Computed values

[v2-sregTM] Sc3AsS3 in Cm (remark: doubtful): mean electron mass = 3.09 m_e
[HSE06 hybrid DFT] SnLi₂GeSe₄ in I4̄2m, no. 121: mean electron mass = 0.25 m_e
[GGA-PBEsol] Cu4LiAl in C2/m, +1% uniaxial strain along [001]: volume = 12.0 Å³/atom
[r2SCAN meta-GGA] Co2NiAgAl4 in Pmm2 (remark: doubtful): volume = 12.7 Å³/atom
[r2SCAN+D3(BJ)] C₂₆H₁₂Br₄FeO₂S₁₂ in C2/c, no. 15, +2% (001) biaxial strain: density of states within about 0.4 eV of the Fermi level = 0.076 states/eV per atom, spin polarisation near the Fermi level = -24.04 %, largest spin moment on one atom = 3.847 μB
[MACE-MPA-0 (machine-learned potential)] Mg₅Eu in C2/m, no. 12 (remark: doubtful: it relaxed to a cell whose proportions differ from the given one's by over 8%): shear modulus (Hill average) = 10.67 GPa, Young's modulus (Hill average) = 28.56 GPa, energy relative to the P6/mmm structure = 44.71 meV/atom, Poisson's ratio (Hill average) = 0.338, longitudinal speed of sound in a polycrystal = 3.882 km/s, transverse speed of sound in a polycrystal = 1.919 km/s
[PET-MAD-S 1.6 (machine-learned potential)] LiPtSr₂ in R3m, no. 160: shear modulus (Hill average) = 11.87 GPa, Young's modulus (Hill average) = 30.48 GPa, elastic constant C11 = 49.34 GPa, elastic constant C12 = 19.11 GPa, elastic constant C13 = 10.74 GPa, elastic constant C33 = 36.49 GPa
[HSE06 hybrid DFT] Al₅NiTi₄ in P4/mmm, no. 123: calculated band gap = 0.00 eV
[GGA-PBEsol] In₈P₇Sb in P4̄m2, no. 115: lowest optical phonon at the zone centre (negative if imaginary) = 49.00 cm⁻¹
[SevenNet-0 (machine-learned potential)] Mg₂CaAs₂O₈ in R3̄, no. 148: energy of formation = -2.07 eV/atom
[r2SCAN meta-GGA] MoTi₅ in P3̄m1, no. 164: density = 5.594 g/cm³, mean distance to the nearest neighbour = 2.732 Å, lattice constant a = 4.512 Å, lattice constant c = 5.645 Å, mean distance from the Ti site to its first shell of neighbours = 2.939 Å
[HSE06 hybrid DFT] Al₄BN₄P in R3m, no. 160 (remark: doubtful: it includes the strain energy of another functional's geometry): energy of formation = -0.80 eV/atom
[PET-OMat-S (machine-learned potential)] Au₅Ti₃ in P4/mmm, no. 123: elastic constant C44 = 61.95 GPa, Poisson's ratio (Hill average) = 0.402
[PBEsol+DMFT] NiRb₂H₄ in I4/mmm, no. 139: largest lasting moment of a d shell in the paramagnet = 0.000 μB, largest instantaneous moment of a d shell = 0.864 μB
[r2SCAN meta-GGA] β-MoB in Cmcm, no. 63, +0.5% (100) biaxial strain: density of states within about 0.2 eV of the Fermi level = 0.432 states/eV per atom, mean Fermi velocity = 5.932 10⁵ m/s, energy relative to the unstrained cell = 1.016 meV/atom, mean in-plane stress, positive in tension = 3.114 GPa
[r2SCAN meta-GGA] Cu₂VZrGe₄ in P4mm, no. 99: lowest optical phonon at the zone centre (negative if imaginary) = 94.88 cm⁻¹